First-principles data

compound	case	method	d_avg(Ba–OH) [Å]	mean Ba–O(water) bond distance [Å]	hydrogen-bond number NHB (donor: solute, acceptor: outer waters)	number of solute–outer water hydrogen bonds with the solute as acceptor
uncharged aqueous species [Ba(OH)2(H2O)6]	square-antiprismatic geometry, singlet state	B3LYP-D4/C-PCM with 12 explicit outer waters	2.700	2.934	9	5